Formula	Space group	Case	Functional	Remark	Result
In2Al3GaN2As4	P1	-	r2SCAN	doubtful: it includes the strain energy of another functional's geometry	enthalpy of formation -0.47 eV/atom
MoGa3	P42/mnm	Zn dopant on a Ga site (Zn_{Ga}) (3-fold site), 1 out of 24	HSE06	doubtful: it includes the strain energy of another functional's geometry	energy of substitution 1.09 eV
Sc4PtIn3(110) slab	P4/mmm	6.8 Å thin film	PBEsol	doubtful	mean density of states in a window of roughly ±0.2 eV centred on EF 0.879 states/eV per atom
FrNa2Li3P2	R-3m	-	PET-MAD-S 1.6 (machine-learned potential)	-	elastic modulus C11 21.04 GPa; elastic modulus C12 28.10 GPa; elastic modulus C13 16.57 GPa; elastic modulus C33 52.17 GPa; elastic modulus C44 17.91 GPa; highest Γ-point phonon frequency of the simulation cell 552.1 1/cm
PdAu6Sn	P-6m2	neutral Au-site vacancy (V_{Au}) (site 2 of 2), relative to the pure elements, supercell of 24 atoms	r²SCAN+SOC	doubtful: it includes the strain energy of another functional's geometry	E_f 0.40 eV
MgFeRh4Al2	P4/mmm	-	optB88-vdW	-	mean density of states in a window of roughly ±0.4 eV centred on EF 0.364 states/eV per atom; spin polarization around the Fermi energy -15.63 %; maximum local spin moment 3.089 μB
TiSnSe2Te2	P2/m	-	rVV10	without LO-TO splitting	highest optical phonon frequency at Γ 242 1/cm
Ru5PdGa6	Immm	-	r2SCAN	-	calculated E_gap 0.00 eV
Cs4RuO4	C2/m	-	PBEsol	doubtful: the gap is so narrow that the bands may be inverted	CBM effective mass 3.01 m_0
ordered NbAs0.375P0.625	Amm2	neutral Nb-site vacancy (V_{Nb}) (site 6 of 6), supercell of 32 atoms	r2SCAN	-	mean radial displacement of the defect's first coordination shell (positive outward) -0.015 Å; maximum atomic displacement in the host lattice 0.088 Å
HfCrRuAl	F-43m	neutral Ru-site vacancy (V_{Ru}), supercell of 32 atoms	LDA	doubtful: the moment doesn't fit the electron count, so bands are partly filled on this k-mesh	net spin magnetic moment per cell 25.62 μB; maximum local spin moment 2.820 μB
HfTiGe2O8	Imm2	neutral Ge-site vacancy (V_{Ge}) (site 1 of 2), supercell of 24 atoms	r2SCAN	-	mean radial displacement of the defect's first coordination shell (positive outward) 0.219 Å; maximum atomic displacement in the host lattice 0.259 Å